Computed values

According to r²SCAN-D4//ωB97X-D3(BJ), the gas-phase dissociation BF3(OH2) → BF3 + H2O (remark: not checked against measurements) has a BDE at 0 K of 0.35 eV.